compound & symmetry & method & remark & net magnetic moment μ [μB/atom] \\
\hline
Ni3O2F4 & Pmn21 & LDA & not the ground state & 0.4 \\